- CoPd3Ni2 in Fd-3m: GGA-PBE a 10.84 Å
- Fe2NaS4 in P2/m: MACE-MPA-0 (machine-learned potential) (remark: without LO-TO splitting) ω_max(Γ) 298 cm^-1